First-principles data

At the DFT (r2SCAN) level, Cd2PdSr (Cmcm, orthorhombic) shows a plasma frequency along the a axis of 4.6 eV, an ωp (E ∥ b) of 3.6 eV and a c-axis plasma frequency of 5.5 eV.